DFT results

We ran r²SCAN+U, harmonic on FeCuO3 in R-3 and found that its lowest optical phonon at Γ (negative if imaginary) by r2SCAN+U is 185 cm⁻¹, its highest phonon at Γ without the LO shift by r2SCAN+U is 610 cm⁻¹, its lowest phonon among the waves that double the cell (negative if imaginary) by r2SCAN+U is 131 cm⁻¹, its most imaginary phonon (negative, or 0 if there is none) by r2SCAN+U is 0 cm⁻¹, its top of the phonon spectrum by r2SCAN+U is 618 cm⁻¹ and its mean phonon frequency by r2SCAN+U is 359 cm⁻¹.
We ran HSE06 on In2SiTe6 in C2/c and found that its calculated band gap is 1.23 eV.